formula & symmetry & system & functional & remark & result \\
\hline
Hf$_4$FeP & P4/mcc & - & revTPSS & - & density of states within about 0.4 eV of the Fermi level 0.906 states/eV per atom \\
Zr$_3$TiTe$_8$ & C2/m & neutral vacant tellurium site (site 4 of 4), 24-atom cell & SOGGA & - & density of states within about 0.4 eV of the Fermi level 0.539 states/eV per atom \\
auricupride (AuCu$_3$) & - & manganese dopant on a copper site, 1 in 24 & r2SCAN & - & density of states within about 0.4 eV of the Fermi level 0.301 states/eV per atom; spin polarisation near the Fermi level -5.12 %; net spin moment of the cell 4.394 μB; largest spin moment on one atom 4.174 μB \\
TaAu5 & P4/mmm & neutral Au vacancy (site 3 of 3), 24-atom cell & r2SCAN & - & density of states within about 0.4 eV of the Fermi level 0.462 states/eV per atom \\
BaRh$_6$Ge$_4$ & P$\bar{6}$m2 & neutral nitrogen interstitial, 33-atom cell & rev-vdW-DF2 & - & density of states within about 0.4 eV of the Fermi level 0.419 states/eV per atom \\
YNiZn$_4$ & P$\bar{6}$m2 & lithium dopant on a zinc site (6-fold site), 1 in 24 & BEEF-vdW & - & density of states within about 0.4 eV of the Fermi level 0.563 states/eV per atom \\
Zr$_4$RuPd & P4/mmm & neutral vacant zirconium site (13-fold site), 24-atom cell & optB88-vdW & - & density of states within about 0.4 eV of the Fermi level 0.998 states/eV per atom \\
SnSbAs$_2$ & R3m & - & r2SCAN+SOC & - & density of states within about 0.4 eV of the Fermi level 0.394 states/eV per atom \\
Pt$_5$SSe$_4$Te$_5$ & P3m1 & neutral copper interstitial, 45-atom cell & HISS & - & density of states within about 0.4 eV of the Fermi level 0.278 states/eV per atom \\
TaWRu$_6$ & P4/mmm & neutral tungsten antisite on the ruthenium site (next to 8 Ru, 2 Ta and 2 W), 32-atom cell & HSE12 & - & density of states within about 0.4 eV of the Fermi level 0.725 states/eV per atom \\
Co2FeAl & Fm-3m & V substituting for Co, 1 in 16 & LDA & doubtful & density of states within about 0.4 eV of the Fermi level 0.685 states/eV per atom; spin polarisation near the Fermi level -26.97 %; net spin moment of the cell 34.96 μB; largest spin moment on one atom 2.604 μB \\
NbWCo$_4$ & P$\bar{3}$m1 & - & LDA & - & density of states within about 0.4 eV of the Fermi level 1.517 states/eV per atom \\
Sc$_6$ZrS$_8$ & Fm$\bar{3}$m & - & MVS & - & density of states within about 0.4 eV of the Fermi level 0.475 states/eV per atom \\
cobalt distannide (CoSn$_2$) & I4/mcm & niobium dopant on a tin site, 1 in 16 & r2SCAN & - & density of states within about 0.4 eV of the Fermi level 0.528 states/eV per atom \\
Pd$_8$Zn$_2$P & P4/mmm & - & PBEsol & - & density of states within about 0.4 eV of the Fermi level 0.684 states/eV per atom \\
Cu3V2O8 & P21/c & Bi substituting for Cu (site 1 of 2), 1 in 6 & PBEsol & not the ground state & density of states within about 0.4 eV of the Fermi level 0.256 states/eV per atom; spin polarisation near the Fermi level -53.11 %; net spin moment of the cell 3.998 μB; largest spin moment on one atom 0.531 μB \\
Ti$_3$CAsN & P$\bar{3}$m1 & neutral vacant carbon site, 48-atom cell & BEEF-vdW & - & density of states within about 0.4 eV of the Fermi level 0.451 states/eV per atom \\
K$_2$VBr$_6$ & Fm$\bar{3}$m & neutral vacant vanadium site, 36-atom cell & HSE06 & - & density of states within about 0.4 eV of the Fermi level 0.167 states/eV per atom; spin polarisation near the Fermi level -92.49 %; net spin moment of the cell 1 μB; largest spin moment on one atom 1.068 μB \\
CaV$_4$O$_8$ & P1 & neutral oxygen self-interstitial, 26-atom cell & HSE06 & - & density of states within about 0.4 eV of the Fermi level 0.014 states/eV per atom; net spin moment of the cell 10 μB; largest spin moment on one atom 1.479 μB \\
Au$_2$InAl$_3$ & P$\bar{4}$m2 & magnesium dopant on an indium site, 1 in 4 & PBEsol & - & density of states within about 0.4 eV of the Fermi level 0.304 states/eV per atom \\
In$_4$Se$_3$S$_2$ & C2/m & silicon dopant on an indium site (next to 3 S and 3 Se), 1 in 12 & LDA & - & density of states within about 0.4 eV of the Fermi level 0.246 states/eV per atom \\
MgVPd$_{14}$ & P4/mmm & copper dopant on a palladium site (site 1 of 5), 1 in 28 & r2SCAN+D3(BJ) & - & density of states within about 0.4 eV of the Fermi level 1.096 states/eV per atom; spin polarisation near the Fermi level 19.14 %; largest spin moment on one atom 1.744 μB \\
C54 TiSi2 & Fddd & Rh substituting for Ti, 25% Rh & HSE06 & - & density of states within about 0.4 eV of the Fermi level 0.260 states/eV per atom \\
pyrite-type palladium diselenide & - & zirconium dopant on a palladium site, 1 in 8 & HSEsol & - & density of states within about 0.4 eV of the Fermi level 0.470 states/eV per atom \\